compound & symmetry & theory & remark & energy of mixing ΔE$_{mix}$ (reference states: Nb$_{3}$WO$_{6}$ and Ta$_{3}$WO$_{6}$, both in space group R3) [meV/atom] \\
\hline
TaNb$_{2}$WO$_{6}$ & No. 146 & HSE12 & doubtful: the cell and its end members may not have kept one structure & -5.330 \\